Q: What does transition-state theory on optB88-vdW//r2SCAN+rVV10 (no better than guessing on published processes) give for the initial uptake of bis(cyclopentadienyl)dimethylhafnium after the inhibitor 3-hexyne (100 Pa; a full layer wherever it stays) on bare tungsten(110) versus amorphous SiO2, OH coverage 4.1 nm⁻² (precursor at 10 Pa) (remark: r2SCAN+rVV10 missed its lab check on sticking probabilities; first steps on ideal surfaces, not a film's selectivity; one patch of a glass that a learned potential made; the slab has a lower form; this approach missed its lab check on selectivity; uptake on W(110) may be too low)?
A: The log10 uptake rate on W(110) minus log10 uptake rate on SiO2 at 150 °C is -34.0 and the log10 uptake rate on W(110) minus log10 uptake rate on SiO2 at 250 °C is -29.1.